Compound; System; Method; Remark; Result
free-standing (110) slab of polar orthorhombic (Pca21) HfO2 with 8 cation layers; polar axis c, at +1.5% biaxial strain, bare; one-shot HSE06 on r²SCAN+rVV10 orbitals and geometries; not checked against measurements; "specific surface energy (mean of both faces, relative to the equally strained crystal) 1.6 J/m^2; E_rel (ref. bulk m-phase, P21/c, at zero strain) 556.5 meV per cation; total energy of the uncleaved crystal at matching strain relative to that of undeformed monoclinic bulk (space group P21/c) 89.0 meV per cation"
free-standing Hf0.5Zr0.5O2 slab (parent phase: monoclinic P21/c, orientation: (010), cation layers: 6); Hf and Zr in alternate planes, with 2 × (O replaced by NH) on each face per 27 Å² cell; PBEsol on r²SCAN+rVV10 geometries; not checked against measurements; "specific surface energy (mean of both faces, relative to the crystal and free NH3 and H2O at 0 K) 2.6 J/m^2; energy measured from bulk monoclinic (P21/c) and reservoirs of free NH3 and H2O at 0 K 704.8 meV per cation; formation energy per NH replacing one O of the pristine slab, using NH3 and producing H2O (negative if favorable) 0.957 eV"